Compound, Method, Theoretical density [g cm⁻³], Energy relative to the most stable decomposition products [meV atom⁻¹], Cohesive energy [eV/atom], observed
orthorhombic BaTiO3, r²SCAN, 5.94, -40, 6.44, BaTiO3 (P4mm): density 6 g/cm³ (300 K)